DFT results

PBE0-D3(BJ) run on gas-phase reaction SnH3(vinyl) → SnH4 + C2H2 (remark: not checked against measurements) finished: reaction enthalpy at 298 K = 171.5 kJ/mol, reaction entropy at 298 K and 1 bar = 115 J/(mol K)
PBE0-D3(BJ) run on gas-phase reaction TeH(NiPr2) → TeH2 + iPrN=CMe2 (remark: not checked against measurements) finished: reaction enthalpy at 298 K = 18.8 kJ/mol, reaction entropy at 298 K and 1 bar = 177 J/(mol K)
rev-vdW-DF2//PBE0-D3(BJ) run on gas-phase reaction Al(iPr-amd)Cl2 → AlCl2 + iPr-amd, iPr-amd: N,N'-diisopropylacetamidinate (remark: not checked against measurements) finished: reaction enthalpy at 298 K = 487.9 kJ/mol
r²SCAN+rVV10//PBE0-D3(BJ) run on gas-phase reaction SiH2(CH3)2 → SiH2CH3 + CH3 (remark: not checked against measurements) finished: reaction enthalpy at 298 K = 348.6 kJ/mol
PBE0-D3(BJ) run on gas-phase reaction Sn(NEt2)4 + H2O → Sn(NEt2)3(OH) + HNEt2 (remark: not checked against measurements) finished: reaction enthalpy at 298 K = -32.1 kJ/mol, reaction entropy at 298 K and 1 bar = 53 J/(mol K)
r²SCAN-D4//PBE0-D3(BJ) run on gas-phase reaction SiI2(CH3)2 → C2H6 + SiI2 (remark: not checked against measurements) finished: reaction enthalpy at 298 K = 207.2 kJ/mol
CCSD(T)//PBE0-D3(BJ) run on gas-phase reaction MoCl5 + H2O → MoCl4(OH) + HCl (remark: not checked against measurements) finished: reaction enthalpy at 298 K = -4.4 kJ/mol
CCSD(T)//PBE0-D3(BJ) run on gas-phase reaction TeH(NHMe) → TeH2 + HN=CH2 (remark: not checked against measurements) finished: reaction enthalpy at 298 K = 46.2 kJ/mol
CCSD(T)//PBE0-D3(BJ) run on the gas-phase reaction Pb(NEtMe)2 → Pb(NHMe)(NEtMe) + C2H4 (remark: not checked against measurements) finished: reaction enthalpy at 298 K = 72.0 kJ/mol
ωB97M(2)//PBE0-D3(BJ) run on gas-phase reaction Bi(OEt)3 → Bi(OH)(OEt)2 + C2H4 (remark: not checked against measurements) finished: reaction enthalpy at 298 K = 56.8 kJ/mol
PW6B95-D3(BJ)//ωB97X-D3(BJ) run on insertion reaction NbBr5 + SiCl2 → Nb(SiBrCl2)Br4 in the gas phase (remark: the same calculation in ωB97M-V missed its lab check on transition metals' reaction enthalpies) finished: reaction enthalpy at 298 K = -145.2 kJ/mol
PBE0-D3(BJ)//ωB97X-D3(BJ) run on gas-phase reaction Si(CH3)2(N(CH3)2)2 + SiH3NHSiH3 → Si(CH3)2(N(CH3)2)(N(SiH3)2) + HN(CH3)2, second reactant: a molecular model of an imide bridge; surface modeled: silicon nitride (remark: not checked against measurements) finished: reaction enthalpy at 298 K = -22.8 kJ/mol
r²SCAN-D4//PBE0-D3(BJ) run on the gas-phase reaction GaH2Ph → GaH + C6H6 (remark: not checked against measurements) finished: reaction enthalpy at 298 K = 74.7 kJ/mol
r²SCAN-D4//ωB97X-D3(BJ) run on oxidative addition RhCl(PF3)2(g) + Si2H6(g) → Rh(SiH3)2Cl(PF3)2(g) (remark: the same calculation in ωB97M-V missed its lab check on transition metals' reaction enthalpies; the bond is only partly broken in the product) finished: reaction enthalpy at 298 K = -133.4 kJ/mol
r²SCAN-D4//ωB97X-D3(BJ) run on the gas-phase ligand exchange GeCl4 + Al(CH3)3 → GeCl3CH3 + Al(CH3)2Cl (remark: not checked against measurements) finished: reaction enthalpy at 298 K = -123.9 kJ/mol
ωB97M-V//PBE0-D3(BJ) run on gas-phase reaction CH3CHNC(CH3)NC(CH2)CH3 → CH3C(CH2)NCCH3 + CH3CHN (remark: not checked against measurements) finished: reaction enthalpy at 298 K = 330.1 kJ/mol
PBE0-D3(BJ)//ωB97X-D3(BJ) run on gas-phase reaction HfCpCl3 + Si(NH2)(OSiH3)3 → Hf(NHSi(OSiH3)3)Cl3 + CpH, second reactant: a molecular model of an amino group on oxide; surface modeled: silicon oxynitride (remark: not checked against measurements; the new group bends back onto the metal, which a surface may not allow) finished: reaction enthalpy at 298 K = 47.3 kJ/mol
CCSD(T)//PBE0-D3(BJ) run on gas-phase reaction Be(NEt2)2 → Be(NHEt)(NEt2) + C2H4 (remark: not checked against measurements) finished: reaction enthalpy at 298 K = 73.5 kJ/mol
ωB97M-V//ωB97X-D3(BJ) run on the gas-phase addition MoO2I2 + CH3OH → Mo(OHCH2O)(OH)I2 (remark: not checked against measurements) finished: reaction enthalpy at 298 K = -12.0 kJ/mol, Gibbs energy of reaction at 100 °C and 1 bar = 46.9 kJ/mol, Gibbs energy of reaction at 200 °C and 1 bar = 63.2 kJ/mol, Gibbs energy of reaction at 300 °C and 1 bar = 79.2 kJ/mol, Gibbs energy of reaction at 400 °C and 1 bar = 95.1 kJ/mol
r²SCAN-D4//PBE0-D3(BJ) run on gas-phase reaction InCl3 + H2O → InCl2(OH) + HCl (remark: not checked against measurements) finished: reaction enthalpy at 298 K = 76.3 kJ/mol
PBE0-D3(BJ)//ωB97X-D3(BJ) run on AlCl3 + HN(CH3)2 → Al(N(CH3)2)Cl2 + HCl (protonolysis, gas phase) finished: reaction enthalpy at 298 K = 51.9 kJ/mol
ωB97M-V//ωB97X-D3(BJ) run on formation of TaI4 and SiCl3I from TaI5 and SiCl3 via gas-phase abstraction (remark: this method missed its lab check on transition metals' reaction enthalpies; strong spin-orbit coupling is left out) finished: reaction enthalpy at 298 K = -150.6 kJ/mol, Gibbs energy of reaction at 100 °C and 1 bar = -154.5 kJ/mol, Gibbs energy of reaction at 200 °C and 1 bar = -155.6 kJ/mol, Gibbs energy of reaction at 300 °C and 1 bar = -156.6 kJ/mol, Gibbs energy of reaction at 400 °C and 1 bar = -157.7 kJ/mol
PBE0-D3(BJ)//ωB97X-D3(BJ) run on gas-phase reaction HfCl4 + cyclo[OSiH2OSiH2] → Hf(OSiH2OSiH2Cl)Cl3, second reactant: a molecular model of a siloxane ring of two Si; surface modeled: silica (remark: not checked against measurements; the new group bends back onto the metal, which a surface may not allow) finished: reaction enthalpy at 298 K = -132.1 kJ/mol
CCSD(T)//PBE0-D3(BJ) run on gas-phase reaction Rh(allyl)(cod) + H2 → RhH(cod) + propene, cod: 1,5-cyclooctadiene (remark: not checked against measurements) finished: reaction enthalpy at 298 K = 115.1 kJ/mol